LDA run on MgAg2SnTe4 [I-42m], In_{Mg}, on 1 of 5 sublattice sites finished: calculated gap between the highest occupied and lowest unoccupied levels = 0.000 eV
HSE06 run on In5GaAsSb5 [P3m1], Te_{As}, on 1 of 4 sublattice sites finished: calculated gap between the highest occupied and lowest unoccupied levels = 0.000 eV